[r²SCAN+rVV10] PbPdCl4 (I-4m2): principal EFG component Vzz at the Pb site = -3.24 ×10²¹ V/m², ηQ(Pb) = 0.00, principal EFG component Vzz at the Cl site = -15.6 ×10²¹ V/m², ηQ(Cl) = 1, Cl quadrupolar coupling magnitude = 30.8 MHz, frequency of the uppermost Cl NQR line = 17.7 MHz
[HSE] lithium titanium tin oxide Li4TiSnO6 (C2): calculated energy band gap = 4.95 eV
[r²SCAN] Zr4Ni3Al16 intermetallic (P4/mmm): imaginary part of the interband dielectric function at 3 eV = 15, imaginary part of the interband dielectric function at 5 eV = 12
[r²SCAN] NbMn4Ir intermetallic (F-43m): d(log moment)/d(log volume) = 1.87, K = 105 GPa
[r²SCAN] LaScAg2Sn2 intermetallic (P3m1): Sc quadrupolar coupling magnitude = 3.36 MHz, frequency of the uppermost Sc NQR line = 0.719 MHz
[r²SCAN] Sc4AsSe3 (I4/mmm): imaginary part of the interband dielectric function at 0.5 eV = 53, imaginary part of the interband dielectric function at 0.75 eV = 11, imaginary part of the interband dielectric function at 1 eV = 4.2, imaginary part of the interband dielectric function at 1.25 eV = 2.7, imaginary part of the interband dielectric function at 1.5 eV = 2.4, imaginary part of the interband dielectric function at 2 eV = 2.1
[r²SCAN+rVV10] rubidium calcium uranium sulfide Rb2CaUS4 (P2/m): electron effective mass at 2° from the a axis = 2.2 m_0, b-axis electron effective mass = 2.4 m_0
[r²SCAN+rVV10] Tl2NpCl6 (P21/c): energy above hull (E_hull) = 0.0 meV atom⁻¹, cohesive energy Ec = 3.76 eV atom⁻¹, density = 5.36 g/cc, ΔEf with SOC = -1.769 eV atom⁻¹
[r²SCAN+rVV10] SmK3As2S8 (C2/c): elastic stiffness constant C46 = 0.3 GPa
[r²SCAN+rVV10] tantalum palladium selenide TaPdSe5 (Cmcm): average interband ε₂ between 800 and 2500 nm = 22
[r²SCAN+rVV10] Sb2XeF14 (P-1): splitting of the top two valence bands = 0.00 eV
[r²SCAN] Ba3RhIn3 intermetallic (C2/m): nearest-neighbour bond length d(Rh–In) = 2.75 Å, NN In–In separation = 3.15 Å, nearest-neighbour bond length d(Ba–Rh) = 3.30 Å, nearest-neighbour bond length d(Ba–In) = 3.52 Å